DFT results

We ran DFT (r2SCAN) on Ti2AlN (P63/mmc) (-2% uniaxial strain along [1-100]) and found that its lowest zone-centre optic mode frequency (negative when imaginary) is 108.1 1/cm.
We ran MACE-MPA-0 (machine-learned potential) on CaTlO₆Br (P312, No. 149) and found that its lowest zone-centre optic mode frequency (negative when imaginary) is 35.10 1/cm.
When LuAu₂In₂ (I4/mmm, No. 139) is calculated with PET-OMat-S (machine-learned potential) (remark: without LO-TO splitting), the highest phonon wavenumber at q = 0 (without LO–TO splitting) is 175 1/cm.
When AgIr₂CuAl₄ (P4mm, No. 99) is calculated with hybrid DFT (HSE06), the mean density of states in a window of roughly ±0.2 eV centred on E_F is 0.221 states/eV per atom.
We ran MEAM (force field) on MnFe7 (Fm-3m) and found that its bulk modulus B is 168 GPa.
We ran DFT-LDA on CaMg₂Hg₂ (I4/mmm, No. 139) and found that its mean density of states in a window of roughly ±0.2 eV centred on E_F is 0.521 states/eV per atom.
We ran DFT (PBEsol) on Cs₂MoO₂S₂ (C2/c, No. 15) and found that its volume per atom is 28.2 Å3/atom.
We ran TASK on Ba₂TlTaO₆ (Fm3̄m, No. 225) (-0.8% strain applied along the [001] axis) and found that its calculated lowest direct bandgap is 3.540 eV.